Simulation summary

NbMnCoPt (Pmmm) by DFT (r2SCAN) => formation energy per atom -0.33 eV atom⁻¹
C13H12BrN3O4 (Cc) by r²SCAN+rVV10 => electron DOS effective mass 18 m_e, 300 K effective density of conduction-band states NC 2e+21 per cm³, energy separation between the two lowest conduction bands 0.00 eV, mh* 13 m_e, hole DOS effective mass 11 m_e, 300 K effective density of valence-band states NV 9.8e+20 per cm³
Sr2CmMoO6 (P21/c) by r²SCAN+U => size of the spin moment μS per curium atom with spin-orbit interaction included 6.09 μ_B, magnitude of ms(Mo) with SOC 0.53 μ_B
Mg4IrPdGe2 (P-6m2) by DFT (r2SCAN) => cell volume per atom 17.5 Å3/atom
CaCuAl3 (Pnma) by DFT (r2SCAN) => first-neighbor distance r(Cu–Al) 2.43 Å, first-neighbor distance r(Ca–Cu) 3.02 Å
Ti5GaSb3 (P63/mcm) by DFT (r2SCAN) => absorptive part of the interband relative permittivity at 3 eV 12, absorptive part of the interband relative permittivity at 5 eV 12
Pd8AuAs2 (C2/m) by DFT (r2SCAN) => total DOS at the Fermi energy calculated with SOC 0.42 per eV per atom
TlCa3Fe2O8 (Pmm2) by r²SCAN+U => magnetization M 0.00 μB per atom
Y2NiZn (P21/m) by DFT (r2SCAN) => formation energy per atom -0.35 eV atom⁻¹
SmRu2Ge2 (I4/mmm) by DFT (r2SCAN) (remark: metallic, and in good metals electrons carry most of the heat) => bulk-to-shear modulus ratio 2.04, speed of sound (longitudinal) 5.04 km/s, S-wave velocity VS 2.74 km/s, vm 3.06 km/s, Debye temperature (ΘD) 348 K, minimum lattice thermal conductivity κ_min 0.85 W/(m K)
PrNHCl (P63mc) by r²SCAN shifted to the HSE06 gap => ordinary index no at 589 nm (E ⊥ c) 2.11, refractive index n in the crystallographic c direction at λ = 589 nm 1.87
Ca3PtZn8 (R-3m) by DFT (r2SCAN) => cell volume per atom 18.0 Å3/atom
RuZn5 (Cmmm) by DFT (r2SCAN) => number of electrons in occupied 4d states per Ru atom 8.0, mean energy of the filled ruthenium 4d states measured from the Fermi level -2.35 eV, number of electrons in occupied 3d states per Zn atom 10, mean energy of the filled zinc 3d states measured from the Fermi level -7.81 eV
La6AsS5 (C2/m) by r²SCAN+rVV10 => reflection dip wavelength λ_dip 560 nm, reflectivity at the dip 9 %
TlNbWO6 (Imma) by DFT (r2SCAN) => electron effective mass along the a axis 0.78 m_e, conduction-band effective mass along c 1.3 m_e, effective electron mass in the b direction 1.5 m_e
BaNiAs2 (Cmcm) by DFT (r2SCAN) => optical reflectivity R at 450 nm 38 %, optical reflectivity R at 550 nm 42 %, optical reflectivity R at 633 nm 48 %, optical reflectivity R at 650 nm 49 %
BaNdFe2O5 (Pmma) by r²SCAN+U => average QTAIM atomic volume of Ba 22.4 Å^3, average QTAIM atomic volume of Nd 15.6 Å^3, average QTAIM atomic volume of Fe 9.5 Å^3, average QTAIM atomic volume of O 13.0 Å^3
Ce2FeIr3Si4 (P-4m2) by DFT (r2SCAN) => number of electrons in occupied 5d states per Ir atom 8.0, mean energy of the filled iridium 5d states measured from the Fermi level -3.77 eV, number of electrons in occupied 3p states per Si atom 2.8, mean energy of the filled silicon 3p states measured from the Fermi level -4.07 eV
Mg3Pt (P63/mmc) by DFT (r2SCAN) => first-neighbor distance r(Mg–Pt) 2.65 Å
Hf2TiZn (P4/mmm) by DFT (r2SCAN) => magnetization M 0.00 μB per atom
AgPdO2 (Pmna) by hybrid DFT (HSE06) => calculated energy band gap 1.42 eV
Na3BO3 (P21/c) by DFT (r2SCAN) => bulk-to-shear modulus ratio 2.12, speed of sound (longitudinal) 6.06 km/s, S-wave velocity VS 3.26 km/s, vm 3.64 km/s, Debye temperature (ΘD) 475 K, minimum lattice thermal conductivity κ_min 1.3 W/(m K)
BiMnInO6 (P-31c) by r²SCAN+U => distance to the convex hull 58 meV per atom, mass per unit volume 7.38 g cm⁻³, formation energy with SOC -1.459 eV atom⁻¹
CoPdPt2 (P4/mmm) by DFT (r2SCAN) => total DOS at the Fermi energy calculated with SOC 0.86 per eV per atom